Simulation summary

a-SiO2 (1 OH per 6 Si, Si36O75H6 supercell), reaction Si-OH + H2 → Si-H + H2O of one molecule with one Si-OH bond, at one 1.62 Å bond picked for a low transition state, with the attacked Si bonded to 4 O, and the leaving O to 1 H and 1 Si at an angle of 114° to the bond / PBE0-D3(BJ) on r2SCAN+rVV10 geometries (remark: the glass is a bond-switching model; the highest of 2 saddles) / computed gap of the cell at Γ (at the transition state): 6.75 eV
H-containing amorphous SiBCN (8 at.% H, simulated as Si28B24N54C8H10), reaction Si-N + H2O → Si-OH + H-N of one molecule with one Si-N bond, at one 1.86 Å bond picked for a low transition state, with the attacked Si bonded to 3 N and 1 C, and the leaving N to 3 Si at angles of 107° and 119° to the bond / PBE0-D3(BJ) on r2SCAN+rVV10 geometries (remark: the glass is a bond-switching model; this glass's gap and easiest reactions may be those of defects) / computed gap of the cell at Γ (before the molecule comes): 4.30 eV / computed gap of the cell at Γ (with the molecule beside it, before it reacts): 4.28 eV / computed gap of the cell at Γ (at the transition state): 4.29 eV / computed gap of the cell at Γ (in the product): 4.36 eV
amorphous hydrogenated silicon nitride (SiN:H) with 20 atomic percent hydrogen (simulation cell Si44N62H26), reaction Si-N + HF → Si-F + H-N of one molecule with one Si-N bond, at one 1.86 Å bond picked for a low product, with the attacked Si bonded to 4 N, and the leaving N to 3 Si at angles of 120° and 128° to the bond / PBE0-D3(BJ) on r2SCAN+rVV10 geometries (remark: the glass is a bond-switching model) / computed gap of the cell at Γ (before the molecule comes): 5.71 eV / computed gap of the cell at Γ (with the molecule beside it, before it reacts): 5.77 eV / computed gap of the cell at Γ (at the transition state): 5.66 eV / computed gap of the cell at Γ (in the product): 5.85 eV
amorphous sp²-bonded BN, reaction B-N + NH3 → B-NH2 + H-N of one molecule with one B-N bond, at one 1.48 Å bond picked for a low transition state, with the attacked B bonded to 3 N, and the leaving N to 3 B at angles of 102° and 143° to the bond / PBE0-D3(BJ) on r2SCAN+rVV10 geometries (remark: the glass is a bond-switching model; the highest of 2 saddles) / computed gap of the cell at Γ (at the transition state): 4.28 eV
non-crystalline Al2O3, reaction Al-O + H2 → Al-H + H-O of one molecule with one Al-O bond, at one 1.79 Å bond picked as typical, with the attacked Al bonded to 5 O, and the leaving O to 3 Al at angles of 121° and 129° to the bond / PBE0-D3(BJ) on r2SCAN+rVV10 geometries (remark: a learned potential made the glass; the attacked bond doesn't fully break; a higher saddle may lie on the way) / computed gap of the cell at Γ (at the transition state): 5.19 eV
non-crystalline MgAl2O4, reaction Al-O + H2O → Al-OH + H-O of one molecule with one Al-O bond, at one 1.84 Å bond picked for a low transition state, with the attacked Al bonded to 5 O, and the leaving O to 2 Al and 1 Mg at angles of 94° and 141° to the bond / r2SCAN+rVV10 (remark: a learned potential made the glass) / computed gap of the cell at Γ (before the molecule comes): 4.19 eV / computed gap of the cell at Γ (with the molecule beside it, before it reacts): 4.04 eV / computed gap of the cell at Γ (in the product): 3.99 eV
non-crystalline HfAl2O5, reaction Al-O + NH3 → Al-NH2 + H-O of one molecule with one Al-O bond, at one 1.79 Å bond picked as typical, with the attacked Al bonded to 4 O, and the leaving O to 1 Al and 2 Hf at angles of 120° and 128° to the bond / PBE0-D3(BJ) on r2SCAN+rVV10 geometries (remark: a learned potential made the glass; the attacked bond doesn't fully break; a higher saddle may lie on the way) / computed gap of the cell at Γ (at the transition state): 6.14 eV
non-crystalline Hf2Si2O5N2, reaction Si-O + H2O → Si-OH + H-O of one molecule with one Si-O bond, at one 1.64 Å bond picked for a low transition state, with the attacked Si bonded to 3 O and 1 N, and the leaving O to 1 Si and 2 Hf at angles of 90° and 138° to the bond / PBE0-D3(BJ) on r2SCAN+rVV10 geometries (remark: a learned potential made the glass; the attacked bond doesn't fully break) / computed gap of the cell at Γ (at the transition state): 4.99 eV / computed gap of the cell at Γ (in the product): 5.01 eV
non-crystalline SiC hydrogenated to 42 at.% H (cell formula Si40C44H60), reaction Si-Si + HCl → Si-Cl + H-Si of one molecule with one Si-Si bond, at one 2.4 Å bond picked for a low transition state, with the attacked Si bonded to 3 C and 1 Si, and the leaving Si to 3 C and 1 Si at angles of 96°, 101° and 118° to the bond / PBE0-D3(BJ) on r2SCAN+rVV10 geometries (remark: the glass is a bond-switching model) / computed gap of the cell at Γ (before the molecule comes): 4.32 eV / computed gap of the cell at Γ (with the molecule beside it, before it reacts): 4.32 eV / computed gap of the cell at Γ (at the transition state): 4.33 eV / computed gap of the cell at Γ (in the product): 4.23 eV
SiCO glass without hydrogen (carbon content 9 at.%, represented by Si42C10O64), reaction Si-O + H2O → Si-OH + H-O of one molecule with one Si-O bond, at one 1.63 Å bond picked as typical, with the attacked Si bonded to 3 O and 1 C, and the leaving O to 2 Si at an angle of 139° to the bond / PBE0-D3(BJ) on r2SCAN+rVV10 geometries (remark: the glass is a bond-switching model) / computed gap of the cell at Γ (before the molecule comes): 7.16 eV / computed gap of the cell at Γ (with the molecule beside it, before it reacts): 7.07 eV / computed gap of the cell at Γ (in the product): 6.86 eV
non-crystalline ZrO2, reaction Zr-O + NH3 → Zr-NH2 + H-O of one molecule with one Zr-O bond, at one 2.18 Å bond picked for a low product, with the attacked Zr bonded to 6 O, and the leaving O to 4 Zr at angles of 100°, 103° and 106° to the bond / PBE0-D3(BJ) on r2SCAN+rVV10 geometries (remark: a learned potential made the glass) / computed gap of the cell at Γ (before the molecule comes): 6.01 eV / computed gap of the cell at Γ (with the molecule beside it, before it reacts): 5.90 eV
amorphous Si36N22C28H54 (SiCN:H, [H] = 39 at.%), reaction Si-N + H2O → Si-OH + H-N of one molecule with one Si-N bond, at one 1.72 Å bond picked as typical, with the attacked Si bonded to 4 N, and the leaving N to 3 Si at angles of 120° and 127° to the bond / PBE0-D3(BJ) on r2SCAN+rVV10 geometries (remark: the glass is a bond-switching model; the attacked bond doesn't fully break) / computed gap of the cell at Γ (at the transition state): 5.46 eV / computed gap of the cell at Γ (in the product): 5.49 eV
a-Si:H with 10 at.% H (H12Si108 model), reaction Si-Si + HF → Si-F + H-Si of one molecule with one Si-Si bond, at one 2.37 Å bond picked as typical, with the attacked Si bonded to 4 Si, and the leaving Si to 4 Si at angles of 90°, 96° and 116° to the bond / PBE0-D3(BJ) on r2SCAN+rVV10 geometries (remark: a learned potential made the glass) / computed gap of the cell at Γ (before the molecule comes): 2.33 eV / computed gap of the cell at Γ (with the molecule beside it, before it reacts): 2.30 eV / computed gap of the cell at Γ (in the product): 2.33 eV
non-crystalline Ta2O5, reaction Ta-O + H2 → Ta-H + H-O of one molecule with one Ta-O bond, at one 2.02 Å bond picked as typical, with the attacked Ta bonded to 6 O, and the leaving O to 2 Ta at an angle of 167° to the bond / PBE0-D3(BJ) on r2SCAN+rVV10 geometries (remark: a learned potential made the glass; reducing the cations instead may be far more favourable; the attacked bond doesn't fully break; a higher saddle may lie on the way) / computed gap of the cell at Γ (at the transition state): 4.63 eV
non-crystalline ZrSiO4, reaction Si-O + H2O → Si-OH + H-O of one molecule with one Si-O bond, at one 1.64 Å bond picked for a low transition state, with the attacked Si bonded to 4 O, and the leaving O to 1 Si and 2 Zr at angles of 100° and 137° to the bond / PBE0-D3(BJ) on r2SCAN+rVV10 geometries (remark: a learned potential made the glass; the attacked bond doesn't fully break) / computed gap of the cell at Γ (in the product): 6.23 eV
OSG (SiCOH) with a Si-CH2-Si to Si-O-Si ratio of 1:3 (Si32C16O48H32 cell), reaction Si-C + H2O → Si-OH + H-C of one molecule with one Si-C bond, at one 1.86 Å bond picked for a low transition state, with the attacked Si bonded to 3 O and 1 C, and the leaving C to 2 H and 2 Si at angles of 110°, 110° and 112° to the bond / PBE0-D3(BJ) on r2SCAN+rVV10 geometries (remark: the glass is a bond-switching model) / computed gap of the cell at Γ (before the molecule comes): 7.13 eV / computed gap of the cell at Γ (with the molecule beside it, before it reacts): 7.15 eV / computed gap of the cell at Γ (at the transition state): 6.96 eV / computed gap of the cell at Γ (in the product): 7.16 eV
non-crystalline Si3N4, reaction Si-N + H2S → Si-SH + H-N of one molecule with one Si-N bond, at one 1.65 Å bond picked as typical, with the attacked Si bonded to 4 N, and the leaving N to 2 Si at an angle of 129° to the bond / PBE0-D3(BJ) on r2SCAN+rVV10 geometries (remark: a learned potential made the glass) / computed gap of the cell at Γ (before the molecule comes): 5.17 eV / computed gap of the cell at Γ (with the molecule beside it, before it reacts): 5.05 eV
amorphous GeO2, reaction Ge-O + HF → Ge-F + H-O of one molecule with one Ge-O bond, at one 1.75 Å bond picked as typical, with the attacked Ge bonded to 4 O, and the leaving O to 2 Ge at an angle of 132° to the bond / PBE0-D3(BJ) on r2SCAN+rVV10 geometries (remark: a learned potential made the glass) / computed gap of the cell at Γ (before the molecule comes): 5.89 eV / computed gap of the cell at Γ (with the molecule beside it, before it reacts): 5.91 eV
borophosphosilicate glass with three B and two P to 14 Si (modelled as Si28B6P4O75), reaction P-O + H2 → P-H + H-O of one molecule with one P-O bond, at one 1.56 Å bond picked as typical, with the attacked P bonded to 4 O, and the leaving O to 1 P and 1 Si at an angle of 143° to the bond / PBE0-D3(BJ) on r2SCAN+rVV10 geometries (remark: the glass is a bond-switching model; the highest of 2 saddles; the H passes by way of another atom; a higher saddle may lie on the way) / computed gap of the cell at Γ (at the transition state): 5.90 eV
organosilicate glass (SiCOH) with one methyl group to each Si (modelled as Si22C22O33H66), reaction Si-O + H2 → Si-H + H-O of one molecule with one Si-O bond, at one 1.64 Å bond picked for a low transition state, with the attacked Si bonded to 2 O and 2 C, and the leaving O to 2 Si at an angle of 137° to the bond / PBE0-D3(BJ) on r2SCAN+rVV10 geometries (remark: the glass is a bond-switching model) / computed gap of the cell at Γ (before the molecule comes): 7.65 eV / computed gap of the cell at Γ (with the molecule beside it, before it reacts): 7.75 eV / computed gap of the cell at Γ (at the transition state): 6.58 eV / computed gap of the cell at Γ (in the product): 7.91 eV
non-crystalline Si2N2O, reaction Si-O + H2 → Si-H + H-O of one molecule with one Si-O bond, at one 1.64 Å bond picked as typical, with the attacked Si bonded to 1 O and 3 N, and the leaving O to 2 Si at an angle of 157° to the bond / PBE0-D3(BJ) on r2SCAN+rVV10 geometries (remark: a learned potential made the glass) / computed gap of the cell at Γ (before the molecule comes): 5.91 eV / computed gap of the cell at Γ (with the molecule beside it, before it reacts): 5.93 eV / computed gap of the cell at Γ (at the transition state): 6.04 eV / computed gap of the cell at Γ (in the product): 6.00 eV
silicon-rich hydrogenated amorphous silicon nitride (SiN:H) with 13% H (modelled as Si52N56H16), reaction Si-N + HF → Si-F + H-N of one molecule with one Si-N bond, at one 1.75 Å bond picked as typical, with the attacked Si bonded to 1 H and 3 N, and the leaving N to 3 Si at angles of 108° and 125° to the bond / PBE0-D3(BJ) on r2SCAN+rVV10 geometries (remark: the glass is a bond-switching model) / computed gap of the cell at Γ (before the molecule comes): 3.99 eV / computed gap of the cell at Γ (with the molecule beside it, before it reacts): 3.99 eV
normal-density amorphous SiO2 generated by bond switching, reaction Si-O + H2O → Si-OH + H-O of one molecule with one Si-O bond, at one 1.61 Å bond picked as typical, with the attacked Si bonded to 4 O, and the leaving O to 2 Si at an angle of 166° to the bond / PBE0-D3(BJ) on r2SCAN+rVV10 geometries (remark: the glass is a bond-switching model; the highest of 2 saddles; the attacked bond doesn't fully break; a higher saddle may lie on the way) / computed gap of the cell at Γ (at the transition state): 7.90 eV
phosphosilicate glass (PSG) with P:Si = 1:8 (Si32P4O74 model), reaction Si-O + HF → Si-F + H-O of one molecule with one Si-O bond, at one 1.62 Å bond picked for a low transition state, with the attacked Si bonded to 4 O, and the leaving O to 2 Si at an angle of 132° to the bond / PBE0-D3(BJ) on r2SCAN+rVV10 geometries (remark: the glass is a bond-switching model) / computed gap of the cell at Γ (before the molecule comes): 7.85 eV / computed gap of the cell at Γ (with the molecule beside it, before it reacts): 7.89 eV / computed gap of the cell at Γ (at the transition state): 7.83 eV / computed gap of the cell at Γ (in the product): 7.90 eV
non-crystalline Al3O3N, reaction Al-O + H2O → Al-OH + H-O of one molecule with one Al-O bond, at one 1.79 Å bond picked as typical, with the attacked Al bonded to 2 O and 2 N, and the leaving O to 3 Al at angles of 89° and 131° to the bond / r2SCAN+rVV10 (remark: a learned potential made the glass; the attacked bond doesn't fully break) / computed gap of the cell at Γ (at the transition state): 3.74 eV / computed gap of the cell at Γ (in the product): 3.76 eV
amorphous CaMgSi2O6, reaction Si-O + H2O → Si-OH + H-O of one molecule with one Si-O bond, at one 1.62 Å bond picked as typical, with the attacked Si bonded to 4 O, and the leaving O to 1 Si and 2 Ca at angles of 94° and 108° to the bond / r2SCAN+rVV10 (remark: a learned potential made the glass) / computed gap of the cell at Γ (before the molecule comes): 4.42 eV / computed gap of the cell at Γ (with the molecule beside it, before it reacts): 4.33 eV / computed gap of the cell at Γ (in the product): 4.45 eV
non-crystalline Na2Si2O5, reaction Na-O + H2O → Na-OH + H-O of one molecule with one Na-O bond, at one 2.2 Å bond picked as typical, with the attacked Na bonded to 6 O, and the leaving O to 1 Si and 3 Na at angles of 93°, 103° and 124° to the bond / PBE0-D3(BJ) on r2SCAN+rVV10 geometries (remark: a learned potential made the glass) / computed gap of the cell at Γ (before the molecule comes): 6.20 eV / computed gap of the cell at Γ (with the molecule beside it, before it reacts): 6.18 eV
non-crystalline Al2SiO5, reaction Si-O + HF → Si-F + H-O of one molecule with one Si-O bond, at one 1.63 Å bond picked as typical, with the attacked Si bonded to 4 O, and the leaving O to 2 Si at an angle of 170° to the bond / r2SCAN+rVV10 (remark: a learned potential made the glass; the highest of 2 saddles) / computed gap of the cell at Γ (at the transition state): 4.45 eV
non-crystalline InGaZnO4, reaction Ga-O + H2 → Ga-H + H-O of one molecule with one Ga-O bond, at one 1.89 Å bond picked for a low transition state, with the attacked Ga bonded to 5 O, and the leaving O to 2 Ga and 1 Zn at angles of 96° and 149° to the bond / PBE0-D3(BJ) on r2SCAN+rVV10 geometries (remark: a learned potential made the glass) / computed gap of the cell at Γ (before the molecule comes): 3.24 eV / computed gap of the cell at Γ (with the molecule beside it, before it reacts): 3.42 eV
non-crystalline Y2Si2O7, reaction Y-O + H2O → Y-OH + H-O of one molecule with one Y-O bond, at one 2.31 Å bond picked as typical, with the attacked Y bonded to 7 O, and the leaving O to 1 Si and 2 Y at angles of 87° and 127° to the bond / PBE0-D3(BJ) on r2SCAN+rVV10 geometries (remark: a learned potential made the glass; the attacked bond doesn't fully break) / computed gap of the cell at Γ (in the product): 6.76 eV
non-crystalline AlN, reaction Al-N + H2O → Al-OH + H-N of one molecule with one Al-N bond, at one 1.86 Å bond picked for a low product, with the attacked Al bonded to 4 N, and the leaving N to 4 Al at angles of 94°, 101° and 139° to the bond / PBE0-D3(BJ) on r2SCAN+rVV10 geometries (remark: a learned potential made the glass; the molecule falls apart with no barrier; the attacked bond doesn't fully break) / computed gap of the cell at Γ (in the product): 4.66 eV
non-crystalline Ta3N5, reaction Ta-N + HF → Ta-F + H-N of one molecule with one Ta-N bond, at one 2.08 Å bond picked for a low transition state, with the attacked Ta bonded to 6 N, and the leaving N to 3 Ta at angles of 90° and 100° to the bond / r2SCAN+rVV10 (remark: a learned potential made the glass) / computed gap of the cell at Γ (before the molecule comes): 1.72 eV